DFT results

Q: What does r2SCAN give for KPdZrF7 (Pnna)?
A: The mh* along c is 8.4 m_e and the hole effective mass along the a axis is 15 m_e.

Q: What does r2SCAN give for monoclinic calcium cerium nitride Ca4CeN4 (C2/m)?
A: The m*h,b is 0.69 m_e, the effective mass of holes in a direction inclined at 4° to [10−1] is 3.0 m_e and the valence-band hole effective mass at an angle of 21° to the reciprocal axis c* is 6.9 m_e.

Q: What does r2SCAN+rVV10 give for monoclinic C7H18N2O6 (P21)?
A: The hole effective mass mh* at 4° from [100] is 48 m_e and the m*h,b is 50 m_e.

Task: estimate the r2SCAN result for α-LiUO2(PO4) (P-1).
Answer: effective mass of holes in a direction inclined at 6° to [1−10] 8.1 m_e, hole effective mass mh* at 33° from [100] 8.8 m_e and effective mass of holes in a direction inclined at 19° to [101] 21 m_e

Q: What does r2SCAN give for tetragonal Al3CuAs2Se2 (P-4m2)?
A: The m* of holes parallel to the (001) plane is 0.83 m_e and the mh* along c is 2.5 m_e.

Q: What does r2SCAN+rVV10 give for orthorhombic cesium potassium lithium chloride CsKLiCl3 (Cmcm)?
A: The hole effective mass along the a axis is 2.6 m_e, the m*h,b is 7.9 m_e and the mh* along c is 37 m_e.

Q: What does r2SCAN+U give for CaNiSiO4·H2O (Cc)?
A: The valence-band hole effective mass at an angle of 7° to the reciprocal axis c* is 3.6 m_e and the hole effective mass mh* at 7° from [100] is 7.7 m_e.

Q: What does r2SCAN give for CrN2 (P63/mmc)?
A: The m* of holes parallel to the (001) plane is 0.71 m_e and the mh* along c is 0.66 m_e.

Q: What does r2SCAN+rVV10 give for monoclinic copper magnesium chloride CuMg5Cl12 (C2/m)?
A: The hole effective mass at 2 degrees from the direction perpendicular to the bc plane is 12 m_e and the m*h,b is 41 m_e.

Q: What does r2SCAN+rVV10 give for monoclinic thallium gold bromide TlAuBr2 (C2/m)?
A: The m*h,b is 0.54 m_e, the valence-band hole effective mass at an angle of 3° to the reciprocal axis c* is 0.82 m_e and the hole effective mass mh* at 3° from [100] is 1.7 m_e.

Q: What does r2SCAN+rVV10 give for triclinic C16H11ClN2OS2 (P-1)?
A: The mh* (17° from b*) is 9.1 m_e and the hole effective mass mh* at 3° from [100] is 24 m_e.

Task: estimate the r2SCAN+rVV10 result for triclinic C10H20N6NiO8S2 (P-1).
Answer: effective mass of holes in a direction inclined at 7° to [101] 4.7 m_e and hole effective mass mh* at 21° from [100] 48 m_e

Task: estimate the r2SCAN+rVV10 result for monoclinic cesium sodium cerium selenide Cs2Na2CeSe4 (C2/m).
Answer: hole effective mass mh* at 7° from [100] 1.7 m_e, m*h,b 1.9 m_e and valence-band hole effective mass at an angle of 7° to the reciprocal axis c* 6.9 m_e

Q: What does r2SCAN+rVV10 give for monoclinic Sr-Pa-Sc-Bi compound Sr2PaScBi4 (P2/m)?
A: The effective hole mass mh parallel to [101] is 0.52 m_e, the m*h,b is 0.62 m_e and the effective mass of holes in a direction inclined at 2° to [10−1] is 1.8 m_e.

Q: What does r2SCAN+rVV10 give for monoclinic PaCsOSe2 (P21/m)?
A: The mh* along c is 2.1 m_e, the m*h,b is 2.8 m_e and the mh* (⊥ bc plane) is 28 m_e.

Q: What does r2SCAN+rVV10 give for rhombohedral rubidium thallium strontium bromide Rb3Tl3SrBr8 (R-3m)?
A: The m* of holes parallel to the (001) plane is 1.6 m_e and the mh* along c is 4.5 m_e.

Task: estimate the r2SCAN+rVV10 result for C13H16Ru (P-1).
Answer: effective mass of holes in a direction inclined at 14° to [11−1] 8.2 m_e, effective mass of holes in a direction inclined at 12° to [011] 16 m_e and effective mass of holes in a direction inclined at 17° to [101] 21 m_e

Task: estimate the r2SCAN+rVV10 result for Fr5AuO2Te (P4/mmm).
Answer: m* of holes parallel to the (001) plane 1.4 m_e and mh* along c 24 m_e

Q: What does r2SCAN+rVV10 give for monoclinic Be2(AsO4)(OH)·2H2O (P21/c)?
A: The effective hole mass along a direction tilted 4° from the c axis is 6.7 m_e, the m*h,b is 9.8 m_e and the hole effective mass at 4 degrees from the direction perpendicular to the bc plane is 15 m_e.

Q: What does r2SCAN+rVV10 give for Mo2Se3S (P3m1)?
A: The m* of holes parallel to the (001) plane is 0.80 m_e and the mh* along c is 1.6 m_e.

Q: What does r2SCAN+rVV10 give for trigonal magnesium cadmium telluride MgCdTe2 (P3m1)?
A: The m* of holes parallel to the (001) plane is 1.4 m_e and the mh* along c is 1.2 m_e.

Q: What does r2SCAN+U+rVV10 give for monoclinic lithium chromium bromide LiCrBr4 (P2/m)?
A: The m*h,b is 0.59 m_e and the hole effective mass mh* at 20° from [100] is 31 m_e.

Q: What does r2SCAN+rVV10 give for triclinic NbS2F2 (P-1)?
A: The effective hole mass along a direction tilted 3° from the c axis is 3.2 m_e, the mh* (8° from b*) is 12 m_e and the hole effective mass mh* at 21° from [100] is 33 m_e.

Q: What does r2SCAN+rVV10 give for monoclinic C2H5NaO6P2Zn (P21/c)?
A: The m*h,b is 2.1 m_e, the hole effective mass mh* at 19° from [100] is 3.6 m_e and the valence-band hole effective mass at an angle of 19° to the reciprocal axis c* is 15 m_e.

Task: estimate the r2SCAN+rVV10 result for Sr2CaAsN (Imma).
Answer: hole effective mass along the a axis 0.23 m_e, mh* along c 0.78 m_e and m*h,b 0.87 m_e

Q: What does r2SCAN+rVV10 give for Cs3LaBi2Se6 (C2/m)?
A: The hole effective mass mh* at 8° from [100] is 1.0 m_e, the m*h,b is 1.3 m_e and the valence-band hole effective mass at an angle of 8° to the reciprocal axis c* is 5.8 m_e.

Task: estimate the r2SCAN result for Dy3NiGaS7 (P63).
Answer: m* of holes parallel to the (001) plane 1.9 m_e and mh* along c 4.1 m_e

Q: What does r2SCAN give for tetragonal Li8N2Po (I41md)?
A: The m* of holes parallel to the (001) plane is 1.9 m_e and the mh* along c is 1.8 m_e.

Q: What does r2SCAN give for Cu2(OH)3Cl (P21/c)?
A: The hole effective mass along the a axis is 2.1 m_e.

Task: estimate the r2SCAN result for Bi2MgPdO6 (P21/c).
Answer: effective hole mass along a direction tilted 10° from the c axis 1.5 m_e, m*h,b 3.7 m_e and hole effective mass at 10 degrees from the direction perpendicular to the bc plane 3.9 m_e

Task: estimate the r2SCAN result for trigonal zinc hafnium nitride ZnHfN2 (P3m1).
Answer: m* of holes parallel to the (001) plane 0.44 m_e and mh* along c 1.6 m_e

Task: estimate the r2SCAN+rVV10 result for orthorhombic GdPoAt (Pmmn).
Answer: hole effective mass along the a axis 0.26 m_e, m*h,b 0.65 m_e and mh* along c 38 m_e